DFT results

Formula & Space group & Case & Functional & Remark & ΔE_sub [eV] \\
\hline
α-triphosphorus pentanitride & C2/c & As-on-N substitution (site 2 of 3), 1 in every 20 substituted & DFT-PBEsol & - & 3.67 \\
β-gallium(II) selenide & P6_3/mmc & Ge-on-Se substitution, 1 in every 16 substituted & optB86b-vdW & doubtful: it includes the strain energy of another functional's geometry & 2.49 \\
Ga7AlP2As6 & R3m & Zn substituting for Ga (site 4 of 7), 1 in 21 & DFT-r2SCAN & doubtful & 0.81 \\
kesterite SnZnCuAgSe4 & - & Hf-on-Sn substitution, 1 in every 4 substituted & rev-vdW-DF2 & doubtful: it includes the strain energy of another functional's geometry & -1.95 \\
CuAuSr2 & P2_1/m & Hf-on-Sr substitution (next to 3 Au and 4 Cu), 1 in every 16 substituted & DFT-HSE06 & - & 1.81 \\
ZrBi2CaO6 & R3 & Cd-on-Bi substitution (site 2 of 2), 1 in every 8 substituted & DFT (LDA) & doubtful: it includes the strain energy of another functional's geometry & 1.65 \\
AgHS & C2/m & Se-on-S substitution, 1 in every 16 substituted & DFT-PBEsol & - & 0.29 \\
ScPt6In & P4/mmm & Al substituting for In, 1 in 4 & DFT-PBEsol & - & -1.10 \\
Al3Co4Ta & I4/mmm & Ga-on-Al substitution (site 2 of 2), 1 in every 12 substituted & DFT (LDA) & doubtful: it includes the strain energy of another functional's geometry & 0.49 \\
fergusonite yttrium niobate & - & Ga-on-Nb substitution, 1 in every 4 substituted & DFT-PBEsol & - & 7.72 \\
PdMnNb2 & P4/mmm & Co-on-Pd substitution, 1 in every 8 substituted & DFT-HSE06 & - & 1.93 \\
PdGeS2Se & C2/m & Te substituting for S (2-fold site), 1 in 12 & DFT-HSE06 & doubtful: it includes the strain energy of another functional's geometry & 0.54 \\
FeSi-type ruthenium monosilicide & - & Mn-on-Si substitution, 1 in every 16 substituted & DFT-PBEsol & - & 1.93 \\
PbCdRb2 & Cmcm & In-on-Pb substitution, 1 in every 8 substituted & r2SCAN+rVV10 & - & 0.68 \\
HfLa2CaO6 & R3 & Bi-on-Hf substitution, 1 in every 4 substituted & r2SCAN+D3(BJ)-ATM & - & 8.81 \\
ZrHf2N2 & R3m & C-on-N substitution (site 1 of 2), 1 in every 14 substituted & MACE-MPA-0 (machine-learned potential) & - & 1.42 \\
Sc2LaMg9 & C2/m & Ti-on-Sc substitution, 1 in every 6 substituted & SevenNet-0 (machine-learned potential) & - & 0.89 \\
In3N2P & Cmc2_1 & Ti-on-In substitution (site 3 of 3), 1 in every 12 substituted & DFT-PBEsol & - & -1.79 \\
Fe5Si & P4/mmm & Pb substituting for Si, 1 in 4 & DFT-r2SCAN & doubtful: it includes the strain energy of another functional's geometry & 3.49 \\
LaCO & C2/m & As-on-C substitution, 1 in every 8 substituted & DFT-PBEsol & - & 1.90 \\
Ga3In5Se8 & Pm & I-on-Se substitution (site 8 of 8), 1 in every 16 substituted & r2SCAN+D3(BJ) & - & 1.32 \\
AgAlS2 (silver aluminum disulfide) & P3m1 & As-on-Ag substitution, 1 in every 9 substituted & BEEF-vdW & doubtful: it includes the strain energy of another functional's geometry & 1.51 \\
IrGe2 & Fm-3m & Si-on-Ge substitution, 1 in every 16 substituted & rev-vdW-DF2 & doubtful: it includes the strain energy of another functional's geometry & -0.27 \\
Ga3PAsSb & P-4m2 & Se substituting for As, 1 in 4 & DFT-PBEsol & doubtful & 0.25 \\